ferroelectric orthorhombic HfO2, Fe interstitial defect; r²SCAN with HSE06 band edges (remark: a lower state may be missing); lowest stable charge state: -2 e